First-principles data

Task: estimate the TASK on r2SCAN geometries result for AlN:C (P6₃mc) with [C] = 6.7×10²⁰ cm⁻³ (1.39% of Al sites) (periodic neutral doping, host r2SCAN lattice, single mirror plane at the site, without spin-orbit coupling) (remark: not checked against measurements; another form is close in energy, and other methods may prefer it).
Answer: theoretical mean energy of the minority-spin C p level in the gap (above the valence band edge) 5.47 eV, theoretical bottom of the minority-spin C p level in the gap (above the valence band edge) 5.38 eV, theoretical top of the minority-spin C p level in the gap (above the valence band edge) 5.50 eV, filling of the minority-spin C p level in the gap 0.0 % and share on C of the minority-spin C p level in the gap 50 %

Q: What does LAK on r2SCAN geometries give for C-doped InAlP2 (P-4m2, 3.12% of In sites substituted, 3.4×10²⁰ cm⁻³) (ordered alloy, neutral dopants (periodic supercell), pristine r2SCAN lattice, site symmetry C_s, spin-orbit coupling excluded) (remark: not checked against measurements; another form is close in energy, and other methods may prefer it)?
A: The theoretical mean energy of the minority-spin C p level in the gap (above the valence band edge) is 1.61 eV, the theoretical bottom of the minority-spin C p level in the gap (above the valence band edge) is 1.52 eV, the theoretical top of the minority-spin C p level in the gap (above the valence band edge) is 1.64 eV, the filling of the minority-spin C p level in the gap is 0.0 % and the share on C of the minority-spin C p level in the gap is 37 %.